{"formula": "Zr3Sc3Ru2Pd4", "sg": "I4/mmm", "case": "+0.8% equibiaxial strain in (110)", "xc": "PBEsol", "electronic density of states near the Fermi level (within about 0.4 eV) [states/eV per atom]": 0.686, "strain-induced change in total energy [meV atom⁻¹]": 1.715, "average in-plane stress (tensile positive) [GPa]": 1.869}
{"formula": "SrMgS2O8", "sg": "R-3", "xc": "PBEsol", "static dielectric constant κ": 9.4}
{"formula": "Pd3In", "sg": "Pm-3m", "case": "+1.5% biaxial strain in the (111) plane", "xc": "PBEsol", "remark": "without LO-TO splitting", "highest phonon wavenumber at q = 0 (without LO–TO splitting) [cm⁻¹]": 199}
{"formula": "Fr2CuAgO4", "sg": "Amm2", "xc": "PBEsol+U", "polycrystalline transverse sound velocity [km/s]": 1.335, "Debye temperature (elastic) [K]": 155.6}
{"formula": "body-centered tetragonal ZnO", "xc": "HSE06", "computed bandgap energy [eV]": 2.53, "experiment": "ZnO (hexagonal): band gap = 3.3 eV (4 K, direct)"}
{"formula": "CdZnSeTe", "sg": "I212121", "case": "at 6 GPa", "xc": "r2SCAN", "V/N [Å³ per atom]": 26.0}
{"formula": "Rb2K2BeAsP", "sg": "R3m", "xc": "TM", "ΔEf [eV/atom]": -0.37}
{"formula": "Li2TlPO4", "sg": "I-42m", "case": "uniaxial [100] strain of -0.5%", "xc": "LDA+SOC", "softest optical mode frequency at q = 0 (negative if unstable) [cm⁻¹]": 63.18}
{"formula": "1T-HfS2", "xc": "r2SCAN+rVV10", "computed bandgap energy [eV]": 1.35, "experiment": "band gap = 1.96 eV (n-type)"}
{"formula": "α-cristobalite GeO2", "sg": "P4_12_12", "case": "+1% equibiaxial strain in (110)", "xc": "r2SCAN", "strain-induced change in total energy [meV atom⁻¹]": 0.407, "average in-plane stress (tensile positive) [GPa]": 0.438}
{"formula": "Ba2ZrMnO6", "sg": "Fm-3m", "xc": "HSE06", "remark": "not the ground state", "largest single-site spin moment (m_max) [μB]": 2.766}
{"formula": "TaNbV10", "sg": "C2/m", "xc": "r2SCAN+D3(BJ)", "V/N [Å³ per atom]": 13.8}